1. Mg2SeS (#166): r2SCAN+rVV10 volume 18.9 Å³/atom
2. SnF4 (tin fluoride) (#139), element: F, hole: whole: r2SCAN, with a whole hole first inflection point of the F K-edge with a full core hole 683.8 eV, position of the first F K-edge XANES peak (full core hole) 684.3 eV, σ_abs at the first F K-edge XAS peak (FCH) 0.244 Mb, F K-edge XAS energy at maximum intensity, E_max (FCH) 691.9 eV
3. Ca-Pd-Cu compound Ca2PdCu2 (#71): r2SCAN meta-GGA total magnetic moment per atom 0.00 μ_B/atom
4. Hg2SeS(110) surface (#115): r2SCAN+rVV10 ionization energy 5.63 eV
5. NbVGeC(20-23) surface (#186): r2SCAN meta-GGA surface energy 2.13 J/m²
6. HfSeI (Pmmn): rev-vdW-DF2 volume 27.8 Å³/atom
7. Ca3GeO5 (#186): r2SCAN meta-GGA computed E_gap 2.78 eV
8. Ba2ZnSb2 (barium zinc antimonide) (#72): Boltzmann equation in the hybrid HSE06 coherence fraction κC/κL at 300 K (HSE06, BTE) 7.37 %, lattice thermal conductivity anisotropy ratio κ_max/κ_min at 300 K (BTE, HSE06) 1.39, phonon thermal conductivity κph in the direction where it is lowest, from the Boltzmann equation with HSE06 at 300 K 1.12 W/m-K, average phonon linewidth-to-frequency ratio at 300 K from the Boltzmann transport equation with HSE06 2.00 %, average κL at 300 K (HSE06, BTE) 1.34 W/m-K, average lattice thermal conductivity at 300 K for a grain size of 20 nm (HSE06) 0.714 W/m-K
9. GaAl2P3 (gallium aluminum phosphide) (#9), (010) surface plane: r2SCAN meta-GGA ionization energy 5.86 eV
10. tetragonal β-Bi2O3: r2SCANh computed E_gap 2.79 eV; vs experiment: band gap 2.58 eV (β, tetragonal)
11. InGeO2 (#166): r2SCAN meta-GGA bulk modulus 122 GPa
12. Sc2SiTe (#166): the Boltzmann equation for a metal (on r2SCAN's electron-phonon coupling, with PBEsol's spin-orbit correction) r2SCAN electron mean free path at 300 K, including any spin-orbit correction 24.7 nm, r2SCAN electron-phonon resistivity at 300 K, SOC-corrected where applicable 21.58 μΩ-cm, r2SCAN square-wire resistivity ρ (w = 8 nm, T = 300 K, any SOC correction included) 78.9 μΩ-cm, Drude relaxation time at 300 K 41.6 fs, ρ_max/ρ_min over directions (r2SCAN, SOC-corrected where applicable) 1.16, lowest principal value of ρe-ph at 300 K from r2SCAN with any correction for spin-orbit interaction 20.60 μΩ-cm